crystal, space group, case, method, result
HfCuSn, No. 187, -, HSE06, frequency of the lowest Γ-point optical mode (negative values denote imaginary frequencies) 74.32 1/cm
CuAlSn2O6, No. 146, under 8 GPa pressure, SevenNet-0 (machine-learned potential), frequency of the lowest Γ-point optical mode (negative values denote imaginary frequencies) 89.84 1/cm
YNiHgSn2, No. 119, -, LDA, frequency of the lowest Γ-point optical mode (negative values denote imaginary frequencies) -51.08 1/cm
AuCuGa2Se4, No. 82, -, SevenNet-l3i5 (machine-learned potential), frequency of the lowest Γ-point optical mode (negative values denote imaginary frequencies) 17.25 1/cm
K5NaO2Po, P4/mmm, -, r²SCAN, frequency of the lowest Γ-point optical mode (negative values denote imaginary frequencies) 69.06 1/cm
MoRh2, No. 71, -, MACE-MPA-0 (machine-learned potential), frequency of the lowest Γ-point optical mode (negative values denote imaginary frequencies) 105.6 1/cm
Nb2RuN, No. 187, -, PBEsol, frequency of the lowest Γ-point optical mode (negative values denote imaginary frequencies) -83.94 1/cm
CdZn3S4, R3m, at 3 GPa, Stillinger-Weber (force field), frequency of the lowest Γ-point optical mode (negative values denote imaginary frequencies) 69.77 1/cm
BaCo2Sb2, No. 139, at the lattice parameters of BaRh2Sb2, PET-OMat-S (machine-learned potential), frequency of the lowest Γ-point optical mode (negative values denote imaginary frequencies) 60.57 1/cm
GeSi4, I-4m2, at 0.5 GPa, r²SCAN, frequency of the lowest Γ-point optical mode (negative values denote imaginary frequencies) 89.18 1/cm
Al4PAs2Sb, No. 111, under uniaxial strain of +2.4% in the [110] direction, r²SCAN, "frequency of the lowest Γ-point optical mode (negative values denote imaginary frequencies) 94.23 1/cm; isotropic average of the lattice thermal conductivity tensor at 300 K 42.72 W m⁻¹ K⁻¹; phonon thermal conductivity κph in the plane normal to c at 300 K 42.21 W m⁻¹ K⁻¹; c-axis lattice thermal conductivity at 300 K 43.74 W m⁻¹ K⁻¹; κl,avg (300 K, no isotope scattering) 43.73 W m⁻¹ K⁻¹"
K2Li2ThO4, No. 12, -2.25% (001) biaxial strain, PBEsol, frequency of the lowest Γ-point optical mode (negative values denote imaginary frequencies) 91.51 1/cm; mean electronic dielectric constant ε∞ 3.275; orientationally averaged refractive index in the long-wavelength limit 1.810